rhombohedral intermetallic NbMo₇ (R-3m, #166), neutral Mo on the Nb site, 32-atom cell, Mo-rich | DFT (PBEsol) | ΔE_f -0.05 eV
tetragonal calcium gold nickel germanide (Ca₂AuNi₃Ge₄) (P-4m2, #115), neutral Au on the Ni site (5-fold site), 30-atom cell, from the pure elements | r²SCAN+rVV10 | ΔE_f 0.46 eV
tetragonal strontium copper gallium silicide (SrCuGaSi₂) (I-4m2, #119), neutral C in an interstitial position, 25-atom cell, from the pure elements | AM05 (remark: doubtful: it includes the strain energy of another functional's geometry) | ΔE_f 2.20 eV
Sr6ZnBi2 (P31m), neutral Sr vacancy (11-fold site), 27-atom cell, from the pure elements | DFT (PBEsol) | ΔE_f 0.84 eV
monoclinic Ge₂STe (Cc, #9), neutral S vacancy, 32-atom cell, from the pure elements | DFT (r2SCAN) (remark: doubtful: it includes the strain energy of another functional's geometry) | ΔE_f 1.57 eV
tetragonal titanium tantalum germanide (Ti₄TaGe₃) (I4/mcm, #140), neutral Ta vacancy, 32-atom cell, from the pure elements | PET-OMAD-S (machine-learned potential) | ΔE_f 1.88 eV
Zn3InFeO6 (R3m), neutral Cu interstitial, 33-atom cell, from the pure elements | DFT (r2SCAN) (remark: not the ground state; doubtful: it includes the strain energy of another functional's geometry) | ΔE_f 2.57 eV
monoclinic Pb₆S₂SeTe₃ (C2, #5), neutral S vacancy (site 2 of 2), 36-atom cell, from the pure elements | hybrid DFT (HSE06) | ΔE_f 2.28 eV
monoclinic Ta₂Nb₄As₃P₃ (C2, #5), neutral P on the Nb site (site 3 of 3), 36-atom cell, from the pure elements | r²SCAN+rVV10 (remark: doubtful: it includes the strain energy of another functional's geometry) | ΔE_f 4.14 eV
tetragonal intermetallic MgGa₃ (I4/mmm, #139), neutral Ga vacancy (site 1 of 2), 36-atom cell, Mg-rich | DFT (r2SCAN) | ΔE_f 0.13 eV
triclinic iron germanide (FeGe₃) (P-1, #2), neutral Ge vacancy (site 3 of 3), 32-atom cell, Fe-rich | WC (remark: doubtful: it includes the strain energy of another functional's geometry) | ΔE_f 1.61 eV
monoclinic chromium pentafluoride (CrF₅) (C2/c, #15), neutral Cu in an interstitial position, 36-atom cell, Cr-rich | DFT (r2SCAN) (remark: doubtful: it includes the strain energy of another functional's geometry) | ΔE_f -4.14 eV
triclinic intermetallic BaAu₁₁Zn (P-1, #2), neutral Au vacancy (next to 11 Au, 1 Ba and 1 Zn), 26-atom cell, from the pure elements | PET-OMAD-S (machine-learned potential) | ΔE_f 0.37 eV
monoclinic Ga₅AlAs₃Sb₃ (Pm, #6), neutral Al on the Ga site (site 5 of 5), 24-atom cell, from the pure elements | DFT (r2SCAN) (remark: doubtful) | ΔE_f -0.19 eV
trigonal Cd₆SSeTe₄ (P3m1, #156), neutral Te vacancy (site 1 of 4), 36-atom cell, from the pure elements | hybrid DFT (HSE06) (remark: doubtful: it includes the strain energy of another functional's geometry) | ΔE_f 2.79 eV
monoclinic intermetallic Sr₃Ag₂Ga₇ (C2/m, #12), neutral Ga vacancy (site 1 of 3), 36-atom cell, from the pure elements | DFT (PBEsol) | ΔE_f 1.39 eV
ThPtIn (P-62m), neutral Th-on-In antisite, 27-atom cell, from the pure elements | DFT (PBEsol) | ΔE_f 1.47 eV
tetragonal calcium platinum copper germanide (Ca₂Pt₄CuGe₃) (P-4m2, #115), neutral Pt vacancy (site 3 of 3), 30-atom cell, from the pure elements | r²SCAN+SOC (remark: doubtful: it includes the strain energy of another functional's geometry) | ΔE_f 1.49 eV
monoclinic intermetallic Au₃InGaSn (P2₁/m, #11), neutral Au vacancy (next to 3 Au, 3 Ga, 3 In and 1 Sn), 24-atom cell, from the pure elements | hybrid DFT (HSE06) (remark: doubtful: it includes the strain energy of another functional's geometry) | ΔE_f 0.88 eV
cubic scandium copper oxide (ScCu₆O₈) (Fm-3m, #225), neutral Sc vacancy, 60-atom cell, from the pure elements | DFT (PBEsol) | ΔE_f 11.19 eV
orthorhombic rubidium palladium phosphide (Rb₂PdP₂) (Cmcm, #63), neutral P self-interstitial, 30-atom cell, from the pure elements | hybrid DFT (HSE06) | ΔE_f 0.47 eV
rhombohedral strontium bismuth niobium oxide (Sr₂BiNbO₆) (R3, #146), neutral O self-interstitial, 30-atom cell, from the pure elements | MACE-MPA-0 (machine-learned potential) | ΔE_f 0.37 eV
trigonal calcium palladium germanide (Ca₆Pd₂Ge) (P31m, #157), neutral Ca on the Pd site, 27-atom cell, from the pure elements | DFT (PBEsol) | ΔE_f 2.45 eV
monoclinic Al₆P₃As₂Sb (Cm, #8), neutral As on the P site (site 2 of 3), 72-atom cell, from the pure elements | MS0 (remark: doubtful: it includes the strain energy of another functional's geometry) | ΔE_f 0.25 eV